Simulation summary

HSE06@PBE run on GaAlS3(100) (C2/m, No. 12), 22.7 Å film finished: calculated band gap = 1.85 eV
PBE+D3(BJ) run on TaSeTe (R3m, No. 160), atomically thin sheet, 4 layers finished: calculated band gap = 0.00 eV
DFT (PBE) run on lonsdaleite (C) (P63/mmc), (10-11) surface, 16.4 Å film, hydrogen-capped finished: calculated band gap = 2.09 eV [lab value: bulk C (diamond, Fd-3m): band gap = 5.4 eV (0 K)]
GLLB-SC run on MgZnSe2 (P63mc, No. 186) finished: calculated band gap = 2.78 eV
DFT-LDA run on Fe6Sn2GeSi3 (P-6m2) finished: calculated band gap = 0.00 eV
HSE06@PBE run on MgZn3Se4 (P-43m, No. 215) finished: calculated band gap = 2.57 eV
HSE06@PBE run on WMoSeTe3 (C2/m) finished: calculated band gap = 1.13 eV
DFT (PBEsol) run on RbBr, (001) film, about 10 Å thick, with Ag for the outermost Rb finished: calculated band gap = 1.32 eV